Computed values

- TiCu5 (space group F-43m): GGA-PBEsol bulk elastic modulus 161 GPa